First-principles data

| formula | case | functional | remark | Arrhenius activation energy of the reaction from the adsorbed state (250 °C) [eV] | log10 of the rate constant of the reaction from the adsorbed state in s⁻¹ (250 °C) | log10 of the reverse rate constant in s⁻¹ (250 °C) | log10 of the reaction probability per collision (250 °C) |
|---|---|---|---|---|---|---|---|
| amorphous SiO2 with 4.1 OH per nm² | reaction [C4H12NSi]* + Ru(dmbd)(CO)3 → [C4H12NSi]Ru(dmbd)(CO)2* + CO (Ru(dmbd)(CO)3 = tricarbonyl(2,3-dimethylbutadiene)ruthenium) at a full inhibitor layer of bis(dimethylamino)dimethylsilane (bound by SiMe2(NMe2)2 + H* → SiC4H12N* + C2H7N; 2.1 per nm²), 1.45 nm² cell, gas at 10 Pa | transition-state theory on optB88-vdW//r2SCAN+rVV10 | not checked against measurements; an unconfirmed saddle; one patch of a glass that a learned potential made; the slab has a lower form; with estimated vibrations | 1.90 | -7.3 | 7.2 | -17.0 |